Calculated properties

[DFT (r2SCAN)] Ti2VGe2 in P4/mbm: net magnetic moment = 0.00 μB per atom
[DFT (r2SCAN)] CaAg5In in I-4m2: permittivity at 633 nm (ε1) = -16, permittivity at 633 nm (ε2) = 8.4
[r2SCAN+U shifted to the HSE06 gap] MgCr2O6 in C2/m: refractive index at 589 nm (at 5° from c) = 2.15, refractive index at 589 nm (nearly perpendicular to the bc plane) = 2.33, refractive index at 589 nm (along b) = 2.34
[r2SCAN+rVV10] C9H11NOS in P-1: electrons per atom (filled shells, C 2p) = 2.8, band centre from the valence band top (filled shells, C 2p) = -4.89 eV, electrons per atom (filled shells, H 1s) = 0.6, band centre from the valence band top (filled shells, H 1s) = -5.54 eV, electrons per atom (filled shells, O 2p) = 4.0, band centre from the valence band top (filled shells, O 2p) = -5.20 eV
[DFT (r2SCAN)] BaMgZn2 in Pnma: electrons per atom (filled shells, Ba 5p) = 6.0, band centre from the Fermi level (filled shells, Ba 5p) = -14.11 eV, electrons per atom (filled shells, Zn 3d) = 10, band centre from the Fermi level (filled shells, Zn 3d) = -7.44 eV
[r2SCAN+U+rVV10] Co2PuI8 in P-1: calculated whole band gap of the insulating spin = 1.76 eV
[r2SCAN+rVV10] C14H8O4 in P2_1/c: mean electron effective mass = 2.10 electron masses
[r2SCAN+rVV10] As8Te9 in R-3m: electrons per atom (filled shells, Te 5p) = 4.1, band centre from the Fermi level (filled shells, Te 5p) = -3.22 eV